Computed values

compound; symmetry; method; remark; magnetic moment [μB/atom]
rhombohedral ZnZrO3; R3c; r2SCAN; -; 0.00
monoclinic Mn3Sc2O6; C2/m; HSE06; -; 0.45
rhombohedral CsHfSbTe; R3m; r2SCAN+rVV10; -; 0.00
Y2Si2O7; Pnma; r2SCAN; -; 0.00
tetragonal BaCu6Al5; I-42d; r2SCAN; -; 0.00
orthorhombic Ag12Cu4SbBr15; Fmm2; r2SCAN; the magnetic order is undecided; 0.00
ScInAl2O6; R3; r2SCAN; -; 0.00
rhombohedral NaZr2TaC2S2; R-3m; r2SCAN; -; 0.00